PBEsol run on PbGe2Si2 [R3m, no. 160], cell parameters taken from SnGe2Si2 finished: lowest optical phonon at the zone centre (negative if imaginary) = 28.71 cm⁻¹
HSE06 run on Zn7Mo [Fm-3m, no. 225] finished: theoretical band gap = 0.00 eV
Tersoff (force field) run on ordered Si0.5Ge0.5 [P-6m2, no. 187], applied [0001]–[11-20] shear of +1.2% finished: lowest optical phonon at the zone centre (negative if imaginary) = 84.52 cm⁻¹
HSE06 run on Ir3CaB [Pm-3m, no. 221] finished: density of states within about 0.2 eV of the Fermi level = 0.315 states/eV per atom, shear modulus (Hill average) = 131.9 GPa, Young's modulus (Hill average) = 329.4 GPa, Poisson's ratio (Hill average) = 0.249, longitudinal speed of sound in a polycrystal = 5.228 km/s, transverse speed of sound in a polycrystal = 3.023 km/s
PBEsol run on Pt5IrSi3 [Amm2] (remark: without LO-TO splitting) finished: highest zone-center phonon = 413 cm⁻¹
HSE06 run on SnGaTi4 [P-6m2, no. 187] (remark: without LO-TO splitting) finished: highest zone-center phonon = 318 cm⁻¹
r2SCAN run on SnZnCu2S4 [I-4, no. 82], -3% [001] uniaxial strain finished: lattice constant a = 5.478 Å, lattice constant c = 10.50 Å, density = 4.633 g/cm³, mean distance to the nearest neighbour = 2.318 Å, shortest distance from Cu to its first shell of neighbours = 2.295 Å, longest distance from Cu to its first shell of neighbours = 2.298 Å; vs experiment: unstrained SnZnCu2S4 (I-4): a = 5.434, c = 10.838 Å (single crystal, off-stoichiometric, Cu/(Zn+Sn)=0.99, Zn/Sn=0.90); unstrained SnZnCu2S4 (tetragonal, I-4): density = 4.49 g/cm³
vdW-DF2 run on TiGeSi [P4/mmm, no. 123] finished: density of states within about 0.2 eV of the Fermi level = 1.001 states/eV per atom
PBEsol run on Ga4InP2As3 [R3m, no. 160] finished: elastic constant C13 = 35.44 GPa, elastic constant C33 = 146.0 GPa, elastic constant C44 = 36.70 GPa, Poisson's ratio (Hill average) = 0.254, Vickers hardness (empirical estimate) = 6.302 GPa, longitudinal speed of sound in a polycrystal = 5.041 km/s
B1WC run on Cu4SiGeS6 [Cm, no. 8] (remark: doubtful) finished: theoretical smallest direct gap = 0.876 eV
r2SCAN run on CuRhTi [C2/c, no. 15] finished: density of states within about 0.2 eV of the Fermi level = 0.446 states/eV per atom
HSE06 run on CdZn2HgSSe3 [Cm, no. 8], -0.75% equibiaxial strain in (001) finished: lattice constant a = 13.66 Å, lattice constant b = 4.085 Å, lattice constant c = 7.251 Å, density = 5.929 g/cm³, mean distance to the nearest neighbour = 2.467 Å, shortest distance from Zn to its first shell of neighbours = 2.399 Å
r2SCAN run on ZnTe [P6422], +2.25% uniaxial strain along [0001], other dimensions held finished: lowest optical phonon at the zone centre (negative if imaginary) = 51.99 cm⁻¹
PET-OMat-S (machine-learned potential) run on HfTiMoNi [F-43m] finished: bulk modulus = 160 GPa
MS-PBEl run on Ga2Sc2La [I4/mmm, no. 139] finished: density of states within about 0.2 eV of the Fermi level = 0.769 states/eV per atom
MACE-MPA-0 (machine-learned potential) run on Cr3VSe3S3 [P1, no. 1] (remark: not the ground state) finished: bulk modulus = 62 GPa